DFT results

Formula & Space group & Functional & Onset of strong absorption (10 per μm) [eV] & Reflectance at 589 nm [%] & Refractive index at 589 nm & Extinction coefficient at 589 nm & Refractive index at 193 nm & expt. \\
\hline
Al1 Cu1 S2 & Pmn2$_1$, #31 & HSE06 & 3.318 & 20.83 & 2.677 & 0.072 & 2.580 & Al1 Cu1 S2 (chalcopyrite, I-42d): refractive index 2.4 \\